At the r2SCAN+rVV10 level, monoclinic Ba2ZnGeO in P21/m, no. 11 shows a modulus of rigidity of 26.9 GPa, an elastic modulus of 68.1 GPa, a Poisson coefficient of 0.26, a theoretical density of 5.52 g/cm3, a bulk modulus (K) of 47.2 GPa and an elastic anisotropy index Aᵁ of 0.39. At the r2SCAN meta-GGA level, tetragonal Y4ZrN5 in I4/m, no. 87 shows an EFG tensor eigenvalue Vzz for Y of 3.34 ×10²¹ V/m², a (Vxx − Vyy)/Vzz at the Y site of 0.17, an EFG tensor eigenvalue Vzz for Zr of 7.79 ×10²¹ V/m², a (Vxx − Vyy)/Vzz at the Zr site of 0.00, a magnitude of e²qQ/h at the Zr site of 33.2 MHz and a Zr NQR frequency ν_NQR (highest line) of 9.95 MHz. According to r2SCAN meta-GGA, monoclinic Zr2ZnAl2 in C2/m, no. 12 has a Bader partial charge averaged over Zr sites of 1.21 e, a Bader partial charge averaged over Zn sites of -1.81 e and a Bader partial charge averaged over Al sites of -0.31 e. At the r2SCAN meta-GGA level, BiZnF5 in C2/c shows a theoretical density of 5.67 g/cm3.